Calculated properties

We ran r2SCAN+rVV10 on the band of the N-H stretch of weakly hydrogen-bonded NH bonded to two Si (2 modes per cell) at the reacting site before the step N-H* + SiCl4 → N-SiCl3* + HCl on β-Si$_3$N$_4$(0001) (NH$_2$: 6.0 nm⁻², NH: 6.0 nm⁻²) (1.5 nm² surface cell) (remark: such values missed their lab check in r2SCAN+rVV10; rough for a hydrogen-bonded group) and found that its ν$_{anh}$ (Morse estimate) is 3222 cm^-1.